Calculated properties

1. Bi2Se3 in R-3m, elements: Bi and Se: HSE06+D3 energy of the cheapest swap of Bi and Se 2.19 eV